DFT results

According to PBEsol, Rb2KIrO6 (Fm-3m) has a lowest optical phonon at the zone centre (negative if imaginary) of -51.62 cm⁻¹, an onset of strong absorption (10 per μm) of 1.345 eV, a reflectance at 589 nm of 64.95 %, a refractive index at 589 nm of 1.452, an extinction coefficient at 589 nm of 3.249 and a refractive index at 193 nm of 2.682. At the PET-MAD-S 1.6 (machine-learned potential) level, In6Si5 (R-3c) shows a lowest optical phonon at the zone centre (negative if imaginary) of 47.85 cm⁻¹.